Computed values

Q: What does r2SCAN give for the 30° Shockley partial dislocation in ZnS (F-43m) (Burgers vector 1/6⟨112⟩, line along ⟨110⟩, glide plane (111), core structure: glide set, unreconstructed, dipole array with cores 18 Å apart) (remark: not checked against measurements)?
A: The shortest Zn-S bond length at the Zn core is 2.24 Å and the maximum Zn–S bond length at the Zn core is 2.41 Å.